Calculated properties

zirconium orthosilicate in I4$_{1}$/amd by PBE0 -> low-frequency dielectric constant 12 [expt.: static permittivity = 12 (zircon, ceramic, approximate value)]
Gd2W3O12 in Pbcn by r2SCAN, with HSE06's ε∞ -> low-frequency dielectric constant 6
Mn$_{3}$Sb$_{2}$S$_{6}$ in Cmc2$_{1}$ by r2SCAN+rVV10, with PBEsol+U's ε∞ -> low-frequency dielectric constant 74
LiCr(TeO$_{3}$)$_{2}$ in P3 by r2SCAN+U, with HSE06's ε∞ -> low-frequency dielectric constant 9
BaTaNbO6 in P3 by r2SCANh -> low-frequency dielectric constant 16
InGeSiP in Cc by r2SCAN+rVV10 -> low-frequency dielectric constant 15
CmTiMoO$_{6}$ in Pna2$_{1}$ by r2SCAN+U, with HSE06's ε∞ -> low-frequency dielectric constant 49
Cs$_{2}$Hf$_{3}$O$_{6}$(O$_{2}$) in C2/m by HSE -> low-frequency dielectric constant 10
CsTaB$_{2}$O$_{6}$ in Pmn2$_{1}$ by r²SCAN -> low-frequency dielectric constant 14
BeAl$_{2}$GeN$_{4}$ in I$\bar{4}$ by r²SCAN -> low-frequency dielectric constant 9
lutetium tungstate in R$\bar{3}$c by r²SCAN -> low-frequency dielectric constant 6
MgBeSiO4 in Pnma by r²SCAN -> low-frequency dielectric constant 7
Mg$_{3}$Te$_{2}$Se$_{2}$ in P2$_{1}$/c by HSEsol -> low-frequency dielectric constant 9
monoclinic GaAlO$_{3}$ by HSE -> low-frequency dielectric constant 10
titanium niobium vanadium oxide TiNbVO$_{6}$ in P2$_{1}$ by r2SCAN, with HSE06's ε∞ -> low-frequency dielectric constant 56
Al$_{2}$N$_{3}$H$_{3}$ in Cmc2$_{1}$ by r²SCAN -> low-frequency dielectric constant 6